r2SCAN+rVV10//rev-vdW-DF2 gives the reaction Ta(CH3)(NH3)Cl2* → Ta(CH3)Cl2* + NH3* on N-terminated ε-TaN(10-11) (remark: the same calculation in rev-vdW-DF2 missed its lab check; no saddle was found on the path) a proposed-path barrier height above the adsorbed initial state of 0.58 eV.
rev-vdW-DF2 predicts that the band of the Mo-Cl stretch of Cl bonded to Mo (mixed with the La-O stretch of O bonded to La and Mo; one mode per cell) at the reacting site after the step MoO2Cl2 → MoO2Cl* + Cl* on bare La2O3(0001) in its hexagonal phase (slab model with a cell area of 1.2 nm²) (remark: such values missed their lab check in r2SCAN+rVV10; the product may have lower forms) has a harmonic wavenumber of 381 1/cm.
DFT (r2SCAN) gives an extra H atom in amorphous Ru72B28 (in one cell, at the most stable site, with nearby atoms Ru 1.80, Ru 1.91, Ru 1.98, Ru 2.07 Å away) (remark: a learned potential made the glass) a H vibrational frequency (frozen host, lowest of three modes) of 391 1/cm, a H vibrational frequency (host atoms fixed, middle of three modes) of 721 1/cm and a highest of the three normal-mode frequencies of hydrogen in a rigid host of 1157 1/cm.
DD-r2SCAN predicts that a Tc-for-In substitution in zinc-blende indium(III) phosphide in F-43m, cubic (spin-polarized, total moment 1 μB at charge state +1 and 0 μB at charge state 0) (remark: such values missed their lab check) has a full width at half maximum of the emission band at 0 K for electron capture at charge +1 of 0.12 eV and a free-to-bound emission linewidth at 0 K (hole capture in charge state 0) of 0.11 eV.
optB88-vdW//rev-vdW-DF2 predicts that the elementary step Ir(CF3C(O)CC(CF3)O)(ads) → Ir(ads) + CF3C(O)CC(CF3)O(ads) on the Ir(100) surface (remark: the same calculation in rev-vdW-DF2 missed its lab check) has an energy barrier for the surface reaction from the adsorbed initial state of 0.89 eV.
LAK on r2SCAN geometries gives an O atom (bonded to 1 Ga and 3 Zn; 3.30 Å from the defect) at an O vacancy holding one H (charge -1; as H on metal; the missing O was bonded to 1 In, 2 Ga and 1 Zn; nearest metals Zn at 1.6 Å, Ga at 2.0 Å, Ga at 2.1 Å, In at 2.5 Å and Ga at 2.9 Å) in amorphous In-Ga-Zn oxide (In:Ga:Zn = 2:3:1) (remark: such values missed their lab check; a learned potential made the glass; it may ionize in a larger cell; metals trap two of the electrons, and in HSE06 such forms are almost never as stable as charge +1) a nuclear quadrupole coupling constant C_Q of ¹⁷O of -2.66 MHz.
r2SCAN+rVV10 predicts that a heterobilayer of PtSSe over HfS2, stacked AbC CaB, with atomic planes S, Pt, Se from the bottom up in the upper layer (stacking written from the bottom layer up, anion sites capitalized, lattice mismatch fully accommodated by strain) (remark: not checked against measurements) has an E − E(AbC AbC) of 88.39 meV per unit cell, a vertical distance between the nearest atomic planes of adjacent layers of 3.629 angstrom and a potential step (top vacuum minus bottom vacuum) of 784.5 mV.
binary-encounter-Bethe (BEB) theory on G0W0 levels//ωB97X-D3(BJ) gives gaseous WF(NH2) (name: amidofluorotungsten) (remark: not checked against measurements; a ground state's spin is unsure) an electron collisional ionisation rate coefficient in a Maxwellian plasma with kT_e = 2 eV of 1.1e-15 m³/s, an electron collisional ionisation rate coefficient in a Maxwellian plasma with kT_e = 3 eV of 5.3e-15 m³/s, an electron collisional ionisation rate coefficient in a Maxwellian plasma with kT_e = 5 eV of 2.3e-14 m³/s and an electron collisional ionisation rate coefficient in a Maxwellian plasma with kT_e = 10 eV of 9e-14 m³/s.
rev-vdW-DF2 predicts that the elementary step O3* ⟶ O2* + O* on a Rh(211) surface precovered with hexafluoroacetylacetonate at 1.7 nm⁻² (1.78 nm² cell, hfac: hexafluoroacetylacetonate) (remark: not checked against measurements; it may split as it lands; the layer has a lower arrangement that the search missed; the search may have missed a lower arrangement of the layer) has a reaction energy with each species adsorbed separately of -2.63 eV.
r2SCAN+rVV10 gives the reaction OH* + H* → H2O(g) (recombinative desorption) at an adatom and the nearest rest atom (N-H and In-OH) on otherwise H-covered InN(0001)-(2×2) N-adatom surface (1.30 nm² simulation cell) (remark: a structure isn't fully relaxed) a ZPE correction to the reaction energy, with separated products as the final state of -0.07 eV.
rev-vdW-DF2 predicts that the elementary step *Si2Cl6 → *SiCl2SiCl3 + *Cl on Si-terminated C54-TiSi2(111) in the presence of 8.8 preadsorbed CH3 per nm² (periodic surface cell of 1.36 square nanometres) (remark: the surface itself rearranges; may include a further rebuilding of the surface; the barrier may be too low, as DFT didn't follow the whole path) has a Si-Cl bond length in the transition state (breaking bond) of 2.62 angstrom, an imaginary frequency of the transition state (magnitude, rigid slab) of 133 1/cm, a net Bader charge of the adsorbate at the transition state of -0.69 e and a zero-point vibrational energy correction to the forward reaction barrier of -0.04 eV.
G0W0@ωB97X-D3(BJ)//ωB97X-D3(BJ) gives gaseous CoOBr (name: bromooxocobalt) (remark: not checked against measurements) a binding energy of occupied level 1, counted from the highest, with levels of like energy grouped of 10.8 eV, a binding energy of occupied level 2, counted from the highest, with levels of like energy grouped of 10.8 eV, a binding energy of occupied level 3, counted from the highest, with levels of like energy grouped of 11.8 eV, a binding energy of occupied level 4, counted from the highest, with levels of like energy grouped of 12.2 eV, a binding energy of occupied level 5, counted from the highest, with levels of like energy grouped of 12.2 eV and a binding energy of occupied level 6, counted from the highest, with levels of like energy grouped of 12.3 eV.
r2SCAN+rVV10 predicts that the reaction O-H* + O-GaMe2* → (O)2GaMe* + CH4 (later ligand exchange; following O-H* + GaMe3 → O-GaMe2* + CH4; the grafted Ga is bonded to one O and one OH of the surface) on Si(100)-(2×1), with one OH and one H on each dimer, and every OH on the same side of the row (1.18 nm² cell) (remark: not checked against measurements) has a reaction energy ΔE with the products at infinite separation of -0.12 eV, a ΔE_rxn to the adsorbed products, prior to product desorption of -0.32 eV and a desorption energy E_des of the gaseous product of 0.20 eV.
r2SCAN on HSE06 geometries predicts that Pd on Zr's site in monoclinic ZrO2 in P21/c (charge +1, spin 1/2, about C1 symmetry, nucleus: O with 1 Pd at 2.00 Å and 2 Zr at 2.36 to 2.39 Å, with the most spin) (remark: a lower, rearranged state exists; in a test radical the isotropic part was over 25% off the all-electron value) has a ¹⁷O A_iso of -96.0 MHz and a ¹⁷O dipolar hyperfine coupling T (A∥ = a_iso + 2T) of -113 MHz.
hybrid DFT (HSE06) gives Eu-substituted m-phase Hf0.5Zr0.5O2 (P21/c) with a Eu cation fraction of 12.5% and a compensating O-vacancy fraction of 3.12% (zero pressure, one Hf14Zr14Eu4O62 SQS) (remark: not checked against measurements; 4f levels left out) a computed energy gap (counting any defect levels) of 5.26 eV.
rev-vdW-DF2 predicts that the reaction OH* → H* + O* on Al/Rh-terminated RhAl(110) precovered with 5.9 Al(CH3) per nm² (1.01 nm² cell) (remark: this method missed its lab check on clean surfaces' barriers; an adsorbed state may be short-lived; the layer rearranges into a higher form than its reference, and a lower one may exist; only an estimate, as no saddle converged) has a reverse barrier referenced to the products adsorbed separately of 0.35 eV.
ωB97X-D3(BJ) gives the transition state of the gas-phase protolysis NiH(tmeda)Cl + H2 → NiH2(tmeda) + HCl (singlet path; tmeda: tetramethylethylenediamine) a breaking Ni–Cl bond length of 2.91 angstrom, a Mayer bond order for the Ni-Cl bond being cleaved of 0.15, a breaking-bond distance r(H–H) of 1.10 angstrom, a Mayer bond order for the hydrogen–hydrogen bond being cleaved of 0.31, an interatomic distance R(Ni-H) of the incipient bond of 1.51 angstrom and a MBO(Ni···H) for the bond being formed of 0.66.
rev-vdW-DF2//r2SCAN+rVV10 gives the reaction MgCl* + F* + HCl(g) → MgCl2* + HF(g) at a top Mg atom (originally bonded to 3 O and 3 F) on fluorinated MgO(111), with 13.1 F per nm² (in-plane supercell area: 1.22 nm2) (remark: not checked against measurements; a state may be metastable) a ΔE_uptake of the ligand of 0.89 eV.
transition-state theory with Eckart tunneling on PW6B95-D3(BJ)//ωB97X-D3(BJ) gives the gas-phase ligand exchange ReF6 + AlH3 → ReHF5 + AlH2F (remark: not checked against measurements; overstated, as the saddle lies below the reactants; strong spin-orbit coupling is left out) a log10(k∞/cm³ molecule⁻¹ s⁻¹) at 100 °C of -12.4, a log10(k∞/cm³ molecule⁻¹ s⁻¹) at 200 °C of -12.6, a log10(k∞/cm³ molecule⁻¹ s⁻¹) at 300 °C of -12.7 and a log10(k∞/cm³ molecule⁻¹ s⁻¹) at 400 °C of -12.7.
LAK on r2SCAN geometries gives an In atom (bonded to 4 O; to 5 O without the defect; 2.53 Å from the defect) at an O vacancy with two H 3.6 and 3.9 Å away (charge +2; as one H on metal and a hydroxyl; the missing O was bonded to 1 In and 3 Zn; the metals nearest to the vacant site are Zn at 1.7 Å, Zn at 2.2 Å, Zn at 2.2 Å, In at 2.5 Å and Zn at 3.0 Å) in amorphous 2:1:3 indium-gallium-zinc oxide (remark: such values missed their lab check, which had only other elements; a learned potential made the glass) a ¹¹⁵In quadrupolar coupling constant C_Q of 430 MHz.
TASK on r2SCAN geometries gives heavily doped ZnSe (F-43m) with 3.12% substitution of Zn by Li ([Li] = 6.9×10²⁰ cm⁻³) (neutral dopants on a regular lattice, r2SCAN cell of the dopant-free crystal, SOC off) (remark: not checked against measurements) a free-hole count per dopant of 1.
r2SCAN+rVV10 gives a wurtzite-phase Al0.67Sc0.33N(0001) layer between two molybdenum (110) contacts held at the same potential (8 cation planes thick, ordered alloy with zigzag chains of the rarer cation, bcc Mo strained to fit the film, abrupt single-domain model, polarized from bottom to top, with one N vacancy in the layer of cation plane 7 from the bottom, one per 83 Å², neutral cell) (remark: not checked against measurements; includes a slide or shear of the stack) an E_f(vacancy) (vs. N2 at 0 K, uncorrected) of 4.43 eV.
ωB97M-V/SMD//B3LYP-D4 predicts that the aqueous cleavage of the Si-Si bond of SiF-Si at a corner of a ten-atom cage cut from silicon and capped with H, as on a (111) face (a cluster model of silicon) by acid hydrolysis with H3O⁺ (3 further explicit waters, etchant at 1 mol/L, associative path) (remark: this method missed its lab check; no saddle was found, so a constrained structure stands in for it; probably too high, as the hydronium must stay beside the bond) has an electronic energy of the second transition state relative to the separated reactants, Si-Si breaks and H transfer of 102.3 kJ/mol.
r2SCAN-D4//ωB97X-D3(BJ) gives the gas-phase ligand exchange RhCl3 + GeH4 → RhHCl2 + GeH3Cl (remark: not checked against measurements; a ground state's spin is unsure; a lower saddle may exist) a relative enthalpy ΔH of the singlet TS in step 2 of 2 at 298 K (separated reactants as zero) of -86.9 kJ/mol.